First-principles data

Task: estimate the CCSD(T)//ωB97X-D3(BJ) result for dissociative ionization of gaseous RuCl2(NH2) into RuCl(NH2) + Cl⁺ + 2 e⁻ by electron impact (remark: not checked against measurements).
Answer: reaction threshold energy from thermochemistry at 0 K 15.96 eV